{"compound": "Zn-Hf co-doped wurtzite AlN with 16.7% Zn and 16.7% Hf on the cation sites", "system": "single-domain, fully relaxed Al32Zn8Hf8N48 supercell, one special quasi-random structure", "method": "GGA-PBEsol", "remark": "not checked against measurements", "33 component of the piezoelectric stress tensor e [C m⁻²]": 2.22, "31 component of the piezoelectric stress tensor e [C m⁻²]": -0.68, "15 component of the piezoelectric stress tensor e [C m⁻²]": -0.32, "clamped-film piezoelectric coefficient e31,f [C m⁻²]": -1.79}